Simulation summary

Formula & Symmetry & Functional & Remark & Highest optical phonon frequency at Γ [cm^-1] \\
\hline
CsScCdF6 & P312 & SevenNet-0 (machine-learned potential) & without LO-TO splitting & 449 \\
Li3NbO4 & P2/c & PET-OMAD-S (machine-learned potential) & without LO-TO splitting & 769 \\